Computed values

Al4CO4 (Cmc21), +1% biaxial strain in the (001) plane by PBEsol (remark: doubtful) → hole effective mass (harmonic mean over directions) 5.603 m0
CaBiSe2Br (C2/m) by r2SCAN → hole effective mass (harmonic mean over directions) 1.777 m0